DFT results

Tl2MnF6 [F-43m, cubic]; r2SCAN meta-GGA; volume 17.1 Å³/atom